We ran PBEsol on a 6-atom Pd cluster on α-cristobalite SiO2(101) with 2.4 OSiMe3 and 2.4 OH per nm² (lowest form found, unreacted with the surface) (remark: the same calculation in r2SCAN+rVV10 missed its lab check; may include a change of the surface itself; an atom lies within the surface; rests on an intact structure that is metastable against reacting with the surface; the program warned about an electronic state) and found that its E_(N−1) + E_1 − E_N (adsorbed clusters and isolated adatom) is 1.01 eV. We ran rev-vdW-DF2 on Ag_3 on β-Si3N4(10-10) (4.5 NH2 nm⁻² and 4.5 NH nm⁻²) (most favorable adsorption geometry found, cluster unreacted with the surface) (remark: the same calculation in r2SCAN+rVV10 missed its lab check; may include a change of the surface itself) and found that its E_(N−1) + E_1 − E_N (adsorbed clusters and isolated adatom) is 0.98 eV.